## β-Si3N4(0001) terminated with 6.0 NH2 and 6.0 NH groups per nm², reaction N-SiH2Cl* + H → N-SiH2* + HCl (ligand's removal by a hydrogen atom; following N-H* + SiH2Cl2 → N-SiH2Cl* + HCl; the grafted Si is bonded to one NH of the surface), 1.50 nm² simulation cell
r²SCAN+rVV10 results
q_Bader of the reacting Si atom at the TS: 2.52 e
q_Bader of the reacting Cl atom at the TS: -0.47 e
q_Bader of the reacting H atom at the TS: 0.09 e

## (101) surface of α-cristobalite SiO2 with 4.9 Q³ silanols per nm², reaction OH* + EtOH → OEt* + H2O (surface group's replacement), computational cell spanning 1.63 nm^2
r²SCAN+rVV10 results
remark: charges from the smooth valence density
QTAIM charge on the reacting Si atom at the transition state: 3.25 e
QTAIM charge on the reacting H atom at the transition state: 0.66 e

## 4H-polytype SiC, (000-1) surface with bilayer steps, remaining dangling bonds terminated by H, reaction BH2* → BH* + H* (decomposition of an adsorbed fragment; the group's H moves to a surface Si atom that is two bonds from its site) at two neighbouring atoms of a step's edge (Si-BH2 and bare Si), 2.62 nm² simulation cell
r²SCAN+rVV10 results
q_Bader of the reacting Si atom at the TS: 2.84 e
q_Bader of the reacting B atom at the TS: 0.00 e
q_Bader of the reacting H atom at the TS: -0.65 e